{"formula": "Cu2BeGeS4 (001)", "sg": "I-42m", "xc": "DFT (r2SCAN)", "surface energy [J/m2]": 0.64}
{"formula": "Ti2SiC MAX phase (10-12)", "xc": "DFT (r2SCAN)", "surface energy [J/m2]": 2.41}
{"formula": "ZrGe8Si15S48", "sg": "P1", "xc": "r²SCANh", "computed band gap with spin-orbit coupling [eV]": 2.74, "density [g/cm³]": 2.63, "energy above competing phases [meV/atom]": 83}
{"formula": "AgRu(SO4)2 (001)", "sg": "C2/m", "xc": "DFT (r2SCAN)", "surface energy [J/m2]": 0.37}